Relaxed structures from a DFT study of the aqueous equilibrium [Mo(OH)4(H2O)2] + C3H4O4 ⇌ [MoO(C3H2O4)(H2O)3] + 2 H2O; ligand, in any protonation state: malonate

They can include metastable forms and fragments. Learned potentials proposed many of the starting structures.

A dissolved species (3 C, 8 H, 1 Mo and 8 O atoms, triplet), relaxed in B3LYP-D4 in a continuum of water:
20
pbc="F F F"
Mo 0.177 0.109 0.997
O -0.63 -1.153 -0.372
C -0.219 -1.498 -1.567
O -0.662 -2.495 -2.132
C 0.787 -0.594 -2.261
C 1.995 -0.126 -1.455
O 1.817 0.234 -0.219
O 3.099 -0.056 -1.999
H 0.237 0.322 -2.543
H 1.131 -1.075 -3.182
O -0.983 1.509 -0.376
O 0.594 1.787 1.829
O 1.073 -1.181 2.065
O -1.596 -0.098 2.25
H -1.283 2.341 0.025
H -1.751 1.135 -0.838
H -0.063 2.176 2.432
H 0.569 -1.537 2.818
H -2.373 -0.501 1.824
H -1.919 0.701 2.703

A dissolved species (3 C, 10 H, 1 Mo and 9 O atoms, triplet), relaxed in B3LYP-D4 in a continuum of water:
23
pbc="F F F"
Mo -0.794 0.778 0.965
O 1.404 -1.057 -4.094
C 1.902 -1.931 -3.237
O 2.563 -2.883 -3.622
C 1.641 -1.702 -1.757
C 0.695 -0.582 -1.362
O 0.413 -0.529 -0.117
O 0.255 0.217 -2.22
H 1.287 -2.647 -1.318
H 2.616 -1.502 -1.28
O 0.805 1.708 1.602
O -0.238 -0.416 2.874
O -1.283 1.798 -0.562
O -2.073 2.088 2.157
O -2.187 -0.591 1.038
H 0.873 -0.375 -3.572
H 0.662 2.414 2.254
H -0.965 -0.87 3.328
H 0.257 0.067 3.556
H -0.85 1.446 -1.374
H -2.097 1.909 3.113
H -1.907 3.042 2.066
H -2.977 -0.381 1.562

A dissolved species (3 C, 6 H, 1 Mo and 7 O atoms, triplet), relaxed in B3LYP-D4 in a continuum of water:
17
pbc="F F F"
Mo 0.909 0.436 0.096
O 0.085 -0.674 1.595
C -1.053 -1.303 1.646
O -1.385 -1.973 2.623
C -2.007 -1.148 0.465
C -1.396 -1.2 -0.921
O -0.34 -0.428 -1.153
O -1.875 -1.878 -1.815
H -2.806 -1.894 0.538
H -2.463 -0.146 0.568
O 1.761 1.508 -1.605
O 2.618 -0.294 0.445
O 0.481 2.071 0.938
H 2.306 2.292 -1.415
H 1.129 1.777 -2.294
H 3.34 -0.031 -0.155
H 0.696 2.884 0.444

A dissolved species (3 C, 8 H, 1 Mo and 8 O atoms, triplet), relaxed in B3LYP-D4 in a continuum of water:
20
pbc="F F F"
Mo 1.594 0.034 -0.74
O -2.424 -1.616 1.504
C -2.26 -0.341 1.868
O -1.921 -0.015 2.99
C -2.528 0.625 0.742
C -1.339 0.778 -0.201
O -0.257 0.179 0.169
O -1.459 1.455 -1.231
H -3.393 0.295 0.149
H -2.753 1.616 1.162
O 1.396 -1.863 -0.875
O 1.068 1.12 -2.203
O 3.589 -0.11 -1.633
O 2.44 0.824 0.782
H -2.21 -2.203 2.255
H 0.552 -2.225 -0.552
H 0.125 1.403 -2.093
H 3.646 -0.522 -2.512
H 4.282 -0.528 -1.094
H 1.852 1.092 1.51

A dissolved species (3 C, 8 H, 1 Mo and 8 O atoms, singlet), relaxed in B3LYP-D4 in a continuum of water:
20
pbc="F F F"
Mo 0.159 0.072 0.943
O 0.599 -1.354 -0.488
C -0.262 -1.908 -1.293
O 0.091 -2.656 -2.207
C -1.744 -1.643 -1.047
C -2.151 -0.173 -0.984
O -1.523 0.596 -0.143
O -3.074 0.244 -1.687
H -1.989 -2.085 -0.066
H -2.335 -2.15 -1.816
O 0.014 2.071 1.71
O 2.253 -0.069 1.477
O -0.422 -0.774 2.274
O 1.183 1.383 -0.784
H 0.796 2.607 1.919
H -0.666 2.675 1.363
H 2.763 0.721 1.72
H 2.841 -0.632 0.946
H 1.814 0.896 -1.338
H 1.654 2.182 -0.497

A dissolved species (3 C, 6 H, 1 Mo and 7 O atoms, singlet), relaxed in B3LYP-D4 in a continuum of water:
17
pbc="F F F"
Mo -0.898 -0.423 -0.439
O 0.38 1.127 -0.873
C 1.669 1.156 -0.665
O 2.343 2.153 -0.918
C 2.328 -0.109 -0.129
C 1.677 -0.695 1.117
O 0.39 -0.918 1.083
O 2.355 -0.976 2.104
H 3.387 0.084 0.066
H 2.25 -0.873 -0.923
O -2.3 1.064 -0.952
O -2.295 -1.038 1.016
O -0.873 -1.576 -1.651
H -2.026 1.939 -1.278
H -3.18 1.149 -0.547
H -2.022 -1.406 1.875
H -3.184 -0.658 1.114

A dissolved species (3 C, 10 H, 1 Mo and 9 O atoms, singlet), relaxed in B3LYP-D4 in a continuum of water:
23
pbc="F F F"
Mo -0.253 -1.056 1.275
O -1.086 0.612 0.322
C -1.488 0.699 -0.905
O -1.819 -0.278 -1.606
C -1.452 2.088 -1.489
C -0.022 2.509 -1.902
O 0.09 3.631 -2.448
O 0.943 1.717 -1.677
H -2.098 2.149 -2.376
H -1.808 2.818 -0.747
O 1.36 -0.494 -0.306
O 1.275 -2.477 1.733
O 0.79 0.419 2.422
O -0.914 -2.305 -0.307
O -1.4 -1.474 2.426
H 1.697 0.265 2.734
H 1.484 -3.201 1.118
H 2.291 -0.493 -0.04
H -1.32 -1.699 -1
H 2.107 -2.21 2.159
H -0.301 -2.929 -0.729
H 1.198 0.355 -0.821
H 0.728 1.355 2.165

A dissolved species (3 C, 10 H, 1 Mo and 9 O atoms, singlet), relaxed in B3LYP-D4 in a continuum of water:
23
pbc="F F F"
Mo -0.517 1.361 0.245
O 1.434 0.763 -0.134
C 2.254 -0.222 -0.026
O 3.48 -0.061 0.076
C 1.693 -1.649 -0.049
C 1.794 -2.283 1.331
O 2.649 -3.125 1.598
O 0.936 -1.879 2.236
H 2.299 -2.244 -0.743
H 0.648 -1.642 -0.376
O -0.733 -0.238 1.461
O -0.321 2.414 -1.645
O -1.102 -0.252 -1.412
O -2.668 1.543 0.225
O -0.26 2.695 1.243
H -1.635 -0.496 1.706
H 0.215 -1.167 1.883
H 0.455 2.241 -2.204
H -1.077 2.545 -2.241
H -1.578 -1.033 -1.088
H -1.612 0.068 -2.173
H -3.223 0.89 0.684
H -3.132 1.775 -0.597

A dissolved species with 12 outer waters (3 C, 32 H, 1 Mo and 20 O atoms, singlet), relaxed in B3LYP-D4 in a continuum of water:
56
pbc="F F F"
Mo -1.627 0.164 0.245
O -1.709 -1.922 0.161
C -2.182 -2.596 -0.838
O -1.776 -3.736 -1.105
C -3.26 -1.941 -1.692
C -2.77 -0.704 -2.438
O -2.217 0.241 -1.752
O -2.924 -0.615 -3.665
H -4.068 -1.61 -1.018
H -3.66 -2.666 -2.408
O -0.737 2.043 -0.139
O -0.231 -0.077 1.869
O -3 0.593 1.118
O 0.461 -0.445 -0.864
H 0.091 2.252 0.359
H -0.695 2.421 -1.067
H 0.469 0.628 1.869
H 0.229 -0.963 1.961
H 0.656 -1.417 -0.748
H 1.197 0.015 -0.43
O 4.93 -3.107 -2.951
H 5.272 -2.586 -2.207
H 5.364 -2.728 -3.731
O 0.984 -3.101 -0.675
H 1.46 -3.179 -1.544
H 0.099 -3.499 -0.813
O 2.148 -3.057 -3.121
H 3.131 -3.031 -3.072
H 1.873 -2.146 -3.364
O 0.727 3.612 3.722
H -0.243 3.662 3.544
H 0.791 2.982 4.472
O 1.207 -0.404 -3.54
H 0.925 -0.334 -2.596
H 1.998 0.153 -3.604
O -1.584 0.824 4.198
H -0.827 1.029 4.786
H -1.172 0.414 3.409
O 0.998 -2.426 2.018
H 1.133 -2.714 1.086
H 1.886 -2.382 2.405
O 1.321 2.094 1.602
H 1.191 2.695 2.39
H 2.268 2.099 1.396
O -1.979 3.351 3.186
H -2.607 3.837 3.741
H -1.956 2.434 3.562
O -0.905 1.144 -4.547
H -0.139 0.582 -4.29
H -1.686 0.599 -4.298
O -0.728 3.049 -2.589
H 0.053 3.579 -2.806
H -0.793 2.369 -3.312
O 0.667 1.625 5.725
H 1.411 1.002 5.751
H 0.53 1.889 6.649

A dissolved species with 12 outer waters (3 C, 32 H, 1 Mo and 20 O atoms, singlet), relaxed in B3LYP-D4 in a continuum of water:
56
pbc="F F F"
Mo -0.706 0.027 -0.011
O -0.417 -1.746 -1.035
C -1.329 -2.495 -1.561
O -1.034 -3.433 -2.317
C -2.785 -2.249 -1.184
C -3.301 -0.82 -1.308
O -2.632 0.142 -0.763
O -4.379 -0.608 -1.885
H -2.875 -2.516 -0.116
H -3.43 -2.918 -1.762
O -0.842 2.158 0.293
O 1.515 0.071 0.166
O -0.91 -0.484 1.595
O -0.187 0.75 -2.115
H -0.459 2.504 1.15
H -1.751 2.566 0.194
H 1.881 0.46 1.014
H 2.015 0.532 -0.561
H 0.457 0.199 -2.63
H 0.152 1.674 -2.166
O 1.339 -1.827 4.795
H 2.303 -1.774 4.879
H 1.18 -2.252 3.915
O 0.622 -2.842 2.338
H 0.023 -2.111 2.091
H 1.3 -2.835 1.626
O 1.808 -3.204 -2.527
H 0.837 -3.361 -2.478
H 2.066 -3.045 -1.591
O 0.028 3.1 2.629
H 0.908 3.504 2.57
H 0.145 2.339 3.233
O 1.759 -0.637 -3.416
H 1.809 -1.593 -3.135
H 1.772 -0.639 -4.384
O 2.944 1.225 -1.802
H 2.697 0.567 -2.496
H 3.903 1.151 -1.683
O 2.403 -2.538 0.16
H 2.152 -1.582 0.134
H 3.343 -2.549 0.394
O 0.268 0.557 3.906
H -0.233 0.166 3.159
H 0.642 -0.228 4.376
O 0.948 3.23 -1.719
H 1.775 2.712 -1.638
H 0.468 3.08 -0.882
O 2.543 1.019 2.415
H 3.237 0.412 2.714
H 1.788 0.875 3.035
O -5.07 2.062 -1.603
H -5.11 2.45 -2.49
H -4.823 1.114 -1.747
O -3.217 3.328 -0.019
H -3.668 3.461 0.829
H -3.873 2.851 -0.588

A dissolved species with 12 outer waters (3 C, 32 H, 1 Mo and 20 O atoms, triplet), relaxed in B3LYP-D4 in a continuum of water:
56
pbc="F F F"
Mo 0.258 -0.495 0.592
O -0.368 -1.997 -0.633
C 0.3 -2.744 -1.454
O -0.029 -3.92 -1.652
C 1.451 -2.119 -2.217
C 2.431 -1.221 -1.467
O 2.06 -0.6 -0.403
O 3.573 -1.077 -1.936
H 0.991 -1.47 -2.985
H 2.014 -2.896 -2.747
O -0.585 0.615 -1.141
O 0.715 1.243 1.306
O 0.907 -1.714 1.888
O -1.688 -0.351 1.509
H -0.861 1.556 -0.963
H -1.383 0.167 -1.55
H 0.01 1.767 1.731
H 0.249 -2.326 2.318
H -2.387 -0.892 1.035
H -1.993 0.602 1.556
O -0.873 -3.559 2.821
H -1.303 -3.836 1.983
H -1.52 -2.973 3.273
O -3.371 -1.932 0.21
H -4.284 -2.029 0.52
H -2.965 -2.836 0.246
O -2.035 2.26 1.688
H -1.832 2.716 0.837
H -2.776 2.737 2.091
O 2.824 2.726 0.426
H 2.103 2.141 0.767
H 3.48 2.134 -0.016
O 1.282 3.802 -1.587
H 1.317 3.057 -2.23
H 1.879 3.502 -0.858
O 1.257 1.446 -3.097
H 0.805 1.467 -3.953
H 0.615 1.028 -2.482
O 3.984 4.1 2.503
H 3.561 3.621 1.748
H 3.734 5.027 2.376
O 4.728 1.212 -0.89
H 5.444 0.946 -0.293
H 4.353 0.362 -1.231
O -2.706 -0.635 -2.136
H -3.051 -1.115 -1.346
H -3.424 -0.046 -2.413
O -1.195 3.205 -0.739
H -1.821 3.562 -1.387
H -0.293 3.537 -1.015
O -2.01 -4.295 0.326
H -2.449 -5.155 0.236
H -1.341 -4.252 -0.4
O -2.341 -1.512 4.005
H -3.309 -1.554 4.028
H -2.131 -0.99 3.201

A dissolved species with 12 outer waters (3 C, 32 H, 1 Mo and 20 O atoms, triplet), relaxed in B3LYP-D4 in a continuum of water:
56
pbc="F F F"
Mo 0.428 -0.261 0.225
O -0.918 -1.029 -1.124
C -0.876 -1.141 -2.412
O -1.716 -1.81 -3.027
C 0.197 -0.386 -3.177
C 1.607 -0.342 -2.604
O 1.781 -0.233 -1.331
O 2.568 -0.359 -3.391
H -0.142 0.666 -3.215
H 0.238 -0.753 -4.208
O -0.556 1.541 -0.563
O 1.519 0.899 1.27
O 1.044 -2.015 0.734
O -1.056 -0.32 1.781
H -0.344 2.384 -0.077
H -1.547 1.46 -0.518
H 1.236 1.153 2.191
H 0.602 -2.411 1.505
H -1.902 -0.767 1.481
H -1.335 0.61 2.053
O -0.041 3.755 0.875
H -0.347 4.59 0.488
H 0.953 3.76 0.802
O -1.919 2.142 2.276
H -2.556 2.07 1.536
H -1.233 2.752 1.932
O -3.207 1.306 -0.112
H -3.907 1.56 -0.731
H -3.388 0.37 0.148
O 0.86 -3.838 -1.309
H 1.014 -3.18 -0.588
H 1.642 -4.409 -1.302
O 4.755 0.975 -2.431
H 5.031 0.582 -1.589
H 4.007 0.406 -2.742
O 2.608 3.331 0.662
H 2.912 3.36 -0.277
H 2.369 2.388 0.823
O -3.349 -1.272 0.843
H -3.338 -1.988 0.142
H -4.057 -1.504 1.462
O -1.438 -5.061 -0.437
H -0.583 -4.662 -0.738
H -1.336 -5.175 0.52
O 3.446 3.346 -1.972
H 4.067 4.064 -2.163
H 3.957 2.514 -2.135
O -3.292 -3.117 -1.099
H -2.669 -3.834 -0.827
H -2.805 -2.647 -1.815
O 0.172 -1.154 4.145
H -0.35 -1.024 3.323
H -0.479 -1.381 4.825
O 0.919 1.495 3.854
H 0.1 2.012 3.898
H 0.652 0.583 4.12
